{"compound": "c-HfO2", "method": "revPBE", "E − E(Pca21) [meV atom⁻¹]": 59.48}